[PBEsol] D1a Ni₄W, +2.4% uniaxial strain along [110], other dimensions held: density of states within about 0.2 eV of the Fermi level = 0.943 states/eV per atom, energy relative to the unstrained cell = 7.853 meV/atom, uniaxial stress, positive in tension = 9.000 GPa
[HSE06] L12 Fe₃Ga, +1.5% shear strain between [001] and [110]: density of states within about 0.2 eV of the Fermi level = 0.442 states/eV per atom, spin polarisation near the Fermi level = -42.89 %, largest spin moment on one atom = 3.006 μB, energy relative to the unstrained cell = -3.440 meV/atom, shear stress = -1.296 GPa [observed: unstrained Fe3Ga (Fm-3m): ordered moment 1.5 μB (for Fe, 298 K, site A)]
[PBEsol] FeB-type hafnium monosilicide, +1.5% biaxial strain in the (100) plane, other dimensions held: density of states within about 0.2 eV of the Fermi level = 0.224 states/eV per atom, energy relative to the unstrained cell = 8.531 meV/atom, mean in-plane stress, positive in tension = 5.292 GPa
[PBEsol] CoPt₃ (C2/m), +1.2% biaxial strain in the (001) plane: density of states within about 0.2 eV of the Fermi level = 1.167 states/eV per atom, mean Fermi velocity = 3.340 10⁵ m/s, spin polarisation near the Fermi level = -30.14 %, largest spin moment on one atom = 2.038 μB, energy relative to the unstrained cell = 4.940 meV/atom, mean in-plane stress, positive in tension = 4.494 GPa [observed: unstrained CoPt3 (Cu3Au type, Pm-3m): ordered moment 1.64 μB (for Co, atomically ordered)]
[HSE06] InNb₅ (P4/mmm): density of states within about 0.2 eV of the Fermi level = 0.638 states/eV per atom
[OFR2] TaV5Rh2 (P-4m2): density of states within about 0.2 eV of the Fermi level = 0.755 states/eV per atom
[HSE06] ruthenium aluminide (Pm): density of states within about 0.2 eV of the Fermi level = 0.416 states/eV per atom
[HSE06] Ag₂HfIn (P2/m): density of states within about 0.2 eV of the Fermi level = 0.340 states/eV per atom, mean Fermi velocity = 6.535 10⁵ m/s
[LDA] ordered Mg₁.₅Zn₀.₅Au (Cmmm): density of states within about 0.2 eV of the Fermi level = 0.289 states/eV per atom
[LDA] As₂CdSn₂ (R3̄m): density of states within about 0.2 eV of the Fermi level = 0.275 states/eV per atom, shear modulus (Hill average) = 27.74 GPa, Young's modulus (Hill average) = 72.26 GPa, elastic constant C11 = 111.0 GPa, elastic constant C12 = 40.38 GPa, elastic constant C13 = 40.32 GPa
[r²SCAN+SOC] TiNi3In2 (P4/mmm): density of states within about 0.2 eV of the Fermi level = 0.354 states/eV per atom
[r2SCAN] ruthenium sesquisilicide (P6₃/mmc): density of states within about 0.2 eV of the Fermi level = 0.500 states/eV per atom
[LDA] CuO₂Y₂ (I4/mmm), on the lattice of Y2AuO2: density of states within about 0.2 eV of the Fermi level = 0.221 states/eV per atom
[rev-vdW-DF2] HfTe₆Ti₂ (P3̄1m), -3% biaxial strain in the (0001) plane: density of states within about 0.2 eV of the Fermi level = 0.500 states/eV per atom
[WC] ordered Hf₀.₅Zr₀.₅AgCuAl (P4̄m2), on the lattice of HfZrPd2Cu2Al2: density of states within about 0.2 eV of the Fermi level = 0.331 states/eV per atom
[revTPSS] CuGe₂SrZn (I4̄m2): density of states within about 0.2 eV of the Fermi level = 0.228 states/eV per atom